r2SCAN gives an O atom (bonded to 3 In; to 4 In without the defect; 3.52 Å from the defect) at an O vacancy (charge +2; the missing O was bonded to 3 In and 1 Zn; nearest metals In at 2.4 Å, In at 2.6 Å, Zn at 2.8 Å, In at 3.2 Å and Zn at 3.3 Å) in reduced-density amorphous InGaZnO₄ (ρ = 5.24 g cm⁻³) (remark: such values missed their lab check; a learned potential made the glass; includes a lasting rearrangement of the glass; the sign means little, as η is near 1) a ¹⁷O quadrupole coupling constant (C_Q) of -4.01 MHz and an EFG tensor asymmetry of 0.96.